Computed values

transition-state theory on rev-vdW-DF2//r²SCAN+rVV10 run on methylated amorphous SiO₂ with 2.8 Si-CH₃/nm² and 1.4 OH/nm² (model of SiOCH), reaction O-[C3H9Si]* + Ru(EtCp)2 → O-Ru(EtCp)* + [C3H9Si]EtCp (Ru(EtCp)2 = bis(ethylcyclopentadienyl)ruthenium) at a full inhibitor layer of (dimethylamino)trimethylsilane (bound by SiMe3(NMe2) + H* → SiC3H9* + C2H7N; 0.7 per nm²), 1.45 nm² cell, gas at 10 Pa (remark: not checked against measurements; a higher saddle may lie on the way; from a constrained structure, not a true saddle; one patch of a glass that a learned potential made; the slab may have a lower form; with estimated vibrations) finished: decadic logarithm of the rate coefficient in s⁻¹ for reaction out of the adsorbed state at 250 °C = -22.3
r²SCAN-D4/SMD//B3LYP-D4 with 12 explicit outer waters run on solution-phase equilibrium C₂H₇NO + [Hg(H₂O)₆]²⁺ ⇌ [Hg(C₂H₇NO)(H₂O)₃]²⁺ + 3 H₂O (solvent: water), ligand, in any protonation state: ethanolamine (remark: the same calculation in ωB97M-V/SMD missed its lab check; the method's mean absolute error on like measurements is 1.9 log units) finished: decadic logarithm of the complexation constant at 25 °C = 9.3
LC-ωPBE-D3(BJ)/SMD//B3LYP-D4 run on the aqueous cleavage of the Si-O bond of Si(OH)2F-OSiH3 (a cluster model of SiO2) by water (helped by NH3), 3 further explicit waters, etchant at 1 mol/L, associative path (remark: this method missed its lab check) finished: Gibbs free energy barrier at 25 °C (largest rise from the reactants or any preceding minimum) = 45.6 kJ mol⁻¹, log10 of the Eyring rate constant per bond (s⁻¹) at 25 °C and 1 M etchant = 4.8
r²SCAN+rVV10 run on Cu/1H-MoSe₂ monolayer with one upper-face Se monovacancy (one Cu atom, no substrate), where it lands from above finished: Bader charge on the Cu atom = 0.03 e, local magnetic moment on the Cu atom from Hirshfeld partitioning = 0.11 μ_B, total spin moment of the cell = 1 μ_B, nearest-neighbor Cu–Mo distance = 2.58 angstrom
scalar-relativistic r²SCAN run on pair of neutral Al and Ir atoms in vacuum, lowest electronic state found, spin-unrestricted (remark: spin-contaminated, so the true ground state's may differ) finished: net unpaired electron count at an internuclear distance of 1.2 Å = 0.00, net unpaired electron count at an internuclear distance of 1.3 Å = 0.00
r²SCAN + harmonic transition-state theory run on Ge dangling bond back-bonded to two Ge and one O near the GeO₂/Ge(001) interface, 0.9 Å into the Ge from interface 1, total charge 0, reaction: Ge-H → bare Ge + H on a nearby anion (remark: one path at one site in one model; only H's modes are counted; no tunnelling; not checked against measurements) finished: ratio of forward rate constants for H and D, kf(H)/kf(D), at 125 °C = 2.3, ratio of forward rate constants for H and D, kf(H)/kf(D), at 400 °C = 1.8
r²SCAN run on a-InGaZnO (In:Ga:Zn = 3:1:2), Zn atom (bonded to 4 O; 3.83 Å from the defect) at an O vacancy (charge +2; the missing O was bonded to 1 In, 1 Ga and 2 Zn; nearest metals Zn at 2.6 Å, Zn at 2.9 Å, Ga at 3.1 Å, In at 3.1 Å and In at 3.4 Å) (remark: not checked against measurements; a learned potential made the glass; includes a lasting rearrangement of the glass; without the cell's charged background, about 0.2 eV higher per unit of positive charge; with the core hole its sign may differ) finished: Zn 1s XPS binding energy shift (initial-state approximation) referenced to the mean of all Zn sites in the defect-free film = 0.09 eV, initial-state ΔBE(Zn 1s) vs. the same atom without the defect = -0.18 eV
PBEsol ΔSCF on r²SCAN+rVV10 geometries run on bare Ru(0001) slab, C atom (bonded to H and 2 C, and to Ru of the surface) of intact adsorbed hexafluoroacetylacetone (enol), coverage 0.99 per nm² (remark: not checked against measurements) finished: core-level C 1s binding-energy shift (relative to C bonded to H and 2 C in gaseous Hhfac, after adding the adsorbate-free surface's work function) = -2.17 eV
r²SCAN+rVV10 run on 2H-MoSe₂, carbon-for-selenium substitution finished: number of singly occupied orbitals in the 0 charge state = 0.0, number of singly occupied orbitals in the -1 charge state = 1, C site-projected magnetic moment inside the PAW augmentation sphere, defect charge -1 = 0.20 μ_B
r²SCAN + Landauer transport run on (33-61) twin boundary in WC-type WC (remark: this method missed its lab check on pure metals' clean boundaries) finished: AR = 10.5 fΩ m², average probability of electron reflection = 73.9 %, Landauer conductance divided by cross-sectional area = 0.07057 ×10¹⁵ S/m²
r²SCAN+rVV10 run on BPSG (Si₂₈B₆P₄O₇₅ model, Si:B:P = 14:3:2), reaction Si-O + NH3 → Si-NH2 + H-O of one molecule with one Si-O bond, at one 1.61 Å bond picked as typical, with the attacked Si bonded to 4 O, and the leaving O to 2 Si at an angle of 139° to the bond, before the molecule comes (remark: the glass is a bond-switching model) finished: attacked-Si Bader charge = 3.27 e, Bader charge of the leaving oxygen = -1.62 e
ωB97X-D3(BJ) run on gaseous GeF2, name: difluorogermylene finished: Ge–F distance (center to ligand) = 1.747 angstrom, F–Ge–F angle = 97 deg
r²SCAN on PBEsol geometries run on VSi₂ (P6₂22), anti-site disordering, long-range order parameter 0.50, where 1 is ordered and 0 random (remark: the lattice partly rebuilt itself on relaxing; a cell changed shape, which a film might not allow) finished: rough proportion of the projected density of states (PDOS) at the Fermi energy due to vanadium = 86 %, rough proportion of the projected density of states (PDOS) at the Fermi energy due to silicon = 14 %
TASK on r²SCAN+rVV10 geometries run on 2H-phase WS₂ (P63/mmc) with 1.56% N-for-S substitution (dopant concentration 5.7×10²⁰ cm⁻³), bulk layered crystal, periodic array of neutral dopants, at the undoped r2SCAN+rVV10 lattice, no spin-orbit coupling (remark: not checked against measurements) finished: Fermi level position below the VBM in a rigid-band model of the undoped host with the same number of holes = 0.371 eV, Fermi-level DOS of the undoped crystal in the rigid-band approximation (RBA) at the same hole density p = 2.5e+21 per eV per cm³
rev-vdW-DF2 run on hydrogen transfer from adsorbed Ta(NH₃)Br₅ to the N-terminated ε-TaN(101̄1) surface to form adsorbed Ta(NH₂)Br₅ (remark: this method puts whole depositions too far uphill) finished: energy change of the surface reaction, each species adsorbed on its own = -1.27 eV
r²SCAN-D4//ωB97X-D3(BJ) run on gaseous RuCl2(CO)⁺, quartet, cation of: carbonyldichlororuthenium (remark: a ground state's spin is unsure) finished: electronic energy of the doublet relative to the quartet = 0.18 eV
r²SCAN-D4/SMD//B3LYP-D4 with 12 explicit outer waters run on displacement of 2 H₂O from [Ca(H₂O)₈]²⁺(aq) by HO₂⁻(aq) to form [Ca(HO₂)(H₂O)₆]⁺(aq), ligand, in any protonation state: peroxide (remark: the same calculation in ωB97M-V/SMD missed its lab check; the method's mean absolute error on like measurements is 1.9 log units) finished: decadic logarithm of the complexation constant at 25 °C = 3.3
ωB97M(2)//PBE0-D3(BJ) run on gas-phase reaction AlH2Br → AlHBr + H (remark: not checked against measurements) finished: ΔH_298K of reaction = 350.1 kJ mol⁻¹
HSE06 ΔSCF on r²SCAN+rVV10 geometries run on hydroxylated α-Al₂O₃ (0001) facet with bridge-bonded OH at a surface concentration of 15.3/nm², C atom (in C2H6Al; bonded to 3 H and Al; C-Al 2.02 Å) of the adsorbed product of the step O-SiMe3* + Al2Me6 → O-Al2Me5* + SiMe4 (earlier: SiMe3(NMe2) binds at O-H and loses NMe2 as HNMe2), coverage 0.73 per nm² (remark: its lab check passed, but had no case like this; the product may have lower forms) finished: C 1s core-electron binding energy (CEBE) from the adsorbate-free substrate's vacuum level on a scale anchored to one measured line = 288.07 eV
PBEsol on HSE06 geometries run on monoclinic HfO2 (P21/c), Al on Hf's site next to a vacancy of O, charge 0, spin 1/2, on the O site with 3 Hf at a mean 2.08 Å, about C1 symmetry, nucleus: O with 3 Hf at 2.06 to 2.10 Å, 2.1 Å from the atom with the most spin finished: ¹⁷O A_iso = -6.24 MHz, ¹⁷O dipolar hyperfine coupling T (A∥ = a_iso + 2T) = -2.89 MHz, nuclear quadrupole coupling constant of ¹⁷O = -1.16 MHz, net unpaired spin inside the atomic Voronoi polyhedron = 0.051 electrons
transition-state theory on optB88-vdW//r²SCAN+rVV10 run on W(110) (clean surface), pyrrole adsorbed, 1.13 nm² cell (remark: not checked against measurements) finished: kB T² d ln k_des/dT for molecular desorption at 250 °C = 2.17 eV, log10[k_des,mol (s⁻¹)] at 150 °C = -7.2, log10[k_des,mol (s⁻¹)] at 250 °C = -2.2, log10[k_des,mol (s⁻¹)] at 350 °C = 1.1, log10[k_des,mol (s⁻¹)] at 450 °C = 3.5
optB86b-vdW run on 5-layer stack of WSe2 in AbA BcB CaC BcB CbC stacking, sites lettered from the bottom, anions in capitals (remark: not checked against measurements) finished: interlayer spacing between layers 1 and 2 from the bottom (nearest atomic planes) = 3.197 angstrom, interlayer spacing between layers 2 and 3 from the bottom (nearest atomic planes) = 3.197 angstrom, interlayer spacing between layers 3 and 4 from the bottom (nearest atomic planes) = 3.198 angstrom, interlayer spacing between layers 4 and 5 from the bottom (nearest atomic planes) = 3.188 angstrom
RPBE//rev-vdW-DF2 run on elementary step SiBr₃* + * → SiBr₂* + Br* on C54-TiSi₂(111) with Si termination (remark: not checked against measurements) finished: energy change of the surface reaction, each species adsorbed on its own = -0.09 eV
LAK run on LuAlB₄ (Pbam), r2SCAN structure, axes c < a < b finished: areal ballistic conductance for transport normal to the (111) plane = 0.412 ×10¹⁵ S/m²